Simulation summary

Q: What does r2SCAN+rVV10 give for a (100)-oriented rock-salt SrTe surface?
A: The surface energy σ is 0.43 J/m^2.

Q: What does r²SCAN give for Sr2OTe in P4/nmm, no. 129?
A: The E_f is -2.51 eV per atom.

Q: What does r²SCAN give for Y12Pd5In in Immm, no. 71?
A: The magnetic moment per atom is 0.00 μB/atom.

Q: What does r²SCAN give for TiNb in Cmmm, no. 65?
A: The atomic volume is 17.7 A^3/atom.

Q: What does r²SCAN give for Sc8WIn23 in P4/mmm, no. 123?
A: The shear modulus G is 32 GPa and the Young modulus is 84 GPa.

Task: estimate the r²SCAN result for Hf2Zr2O in C2/m, no. 12.
Answer: E_f -1.19 eV per atom

Task: estimate the r²SCAN result for the (112) surface of NbCoSi in Pnma (no spin).
Answer: surface energy σ 2.70 J/m^2

Task: estimate the r²SCAN result for Sr2Pb in Pnma, no. 62.
Answer: shear modulus G 15 GPa and Young modulus 38 GPa